When HfZrSeO5 [#6] (uniaxially strained by -1.5% along [010]) is calculated with HSE06+D3 (remark: doubtful), the reciprocal of the direction-averaged inverse hole effective mass is 0.590 m_e.